Computed values

LDA predicts that Sn7Sb in I-42m (on the lattice of Sn7Ge) (remark: without LO-TO splitting) has a highest Γ-point phonon frequency of 153 cm-1.
LDA gives PbSnSSe in P2/m (-1% uniaxial strain along [100]) an E(ε) − E(0) of 0.502 meV/atom and a σ (uniaxial, tension positive) of -0.620 GPa.
r2SCAN predicts that rhombohedral In4Al3PAs6 in R3m, rhombohedral has a minimum optical phonon frequency ω_min at the Γ point (imaginary modes negative) of 30.25 cm-1.
HSE06 predicts that Mn2FeAl in P4/mmm (remark: doubtful: it relaxed to a cell whose proportions differ from the given one's by over 8%) has an average DOS within approximately ±0.2 eV of the Fermi level of 0.306 states/eV per atom, a spin polarisation of the electronic states near the Fermi level of -7.99 %, a Hill-averaged shear modulus GH of 66.15 GPa, a modulus of elasticity (Hill average) of 159.3 GPa, a c11 of 138.3 GPa and a c12 of 58.27 GPa.
PET-OMAD-S (machine-learned potential) predicts that hexagonal ZnS in P6_3mc, hexagonal (-0.5% uniaxial strain along [1-100]) has an E(ε) − E(0) of 0.137 meV/atom and a σ (uniaxial, tension positive) of -0.462 GPa.
r2SCAN predicts that Co4Ni in Immm (+1.2% biaxial strain in the (100) plane) has a minimum optical phonon frequency ω_min at the Γ point (imaginary modes negative) of 116.3 cm-1.
HSE06 predicts that LiNbO3-type MgSnO3 has a calculated Eg^dir of 4.268 eV.
r²SCAN+SOC predicts that rhombohedral Sr2MgAl in R3m, rhombohedral has an average DOS within approximately ±0.2 eV of the Fermi level of 0.838 states/eV per atom and a mean Fermi velocity ⟨vF⟩ of 3.630 10⁵ m/s.
r2SCAN gives tetragonal MnRu3Sn8 in P422, tetragonal an average DOS within approximately ±0.4 eV of the Fermi level of 0.494 states/eV per atom, a spin polarisation of the electronic states near the Fermi level of -22.81 %, a highest Gamma-point phonon wavenumber of the calculated cell of 260.8 cm-1 and a maximum site-projected spin moment of 3.975 μB.
PBEsol predicts that monoclinic AuInSTe in Cc, monoclinic (remark: doubtful) has a hole eff. mass (directional harmonic avg.) of 0.608 m_e.
SevenNet-l3i5 (machine-learned potential) gives rhombohedral KRhF6 in R-3, rhombohedral (remark: without LO-TO splitting) a highest Γ-point phonon frequency of 576 cm-1.
PBEsol predicts that orthorhombic LaYGa2 in Amm2, orthorhombic has a polycrystalline Poisson's ratio ν (Hill average) of 0.281, a polycrystalline longitudinal sound velocity of 4.057 km/s, a polycrystalline transverse sound velocity of 2.240 km/s and a Debye characteristic temperature from elastic data of 253.9 K.
HSE06 gives cubic TiPtNiAl in F-43m, cubic a formation energy from the elements of -0.90 eV atom⁻¹.
PBEsol gives rhombohedral Ca2AgO6I in R3, rhombohedral a static relative permittivity of 9.2.
r2SCAN gives rhombohedral CaMgSe2 in R-3m, rhombohedral (remark: without LO-TO splitting) a highest Γ-point phonon frequency of 290 cm-1.
r2SCAN predicts that orthorhombic Y2PtSi in Amm2, orthorhombic has a total EPC strength λ of 0.369 and an electron mean free path at room temperature of 4.791 nm.
PBEsol predicts that hexagonal NaBeP in P-6m2, hexagonal has a c13 of 5.38 GPa, a c33 of 74.38 GPa, a c44 of 13.68 GPa, a polycrystalline Poisson's ratio ν (Hill average) of 0.231, a polycrystalline longitudinal sound velocity of 7.006 km/s and a polycrystalline transverse sound velocity of 4.143 km/s.
r2SCAN predicts that Ti2GaN in R-3m has a phonon-limited in-plane resistivity ρab at room temperature of 23.35 μΩ·cm, a phonon-limited electrical resistivity ρc at room temperature of 24.97 μΩ·cm, a total EPC strength λ of 0.318 and an electron mean free path at room temperature of 7.441 nm.
HSE06 gives cubic antiperovskite Mn3AgN (remark: not the ground state) a minimum optical phonon frequency ω_min at the Γ point (imaginary modes negative) of 146.1 cm-1.
r2SCAN gives BaSrZnO2Br2 in Cm a mean high-frequency relative permittivity of 3.508 and a n∞ (orientational average) of 1.873.
PBEsol predicts that tetragonal VMn2Ga in P4/mmm, tetragonal (remark: doubtful) has a calculated band gap of 0.00 eV.
HSE06 gives tetragonal La8AgAuAl2 in I4/mmm, tetragonal a volume of 30.8 Å³/atom.
DD-r²SCANH gives hexagonal Li2Sr2PBi in P-6m2, hexagonal a calculated Eg^dir of 1.764 eV.
r2SCAN predicts that monoclinic CsKGe2F6 in Pm, monoclinic has a mean K–neighbor distance (8 nearest neighbors) of 2.939 Å and a mean Cs–neighbor distance (8 nearest neighbors) of 3.082 Å.